First-principles data

When SrMg₂FeH₈ (strontium magnesium iron hydride) (P3̄m1) is calculated with r²SCAN, the single-crystal elastic constant C11 is 136 GPa, the single-crystal elastic constant C12 is 23.9 GPa, the single-crystal elastic constant C13 is 24.6 GPa, the single-crystal elastic constant C33 is 103 GPa, the single-crystal elastic constant C44 is 43.7 GPa and the single-crystal elastic constant C14 is -2.1 GPa.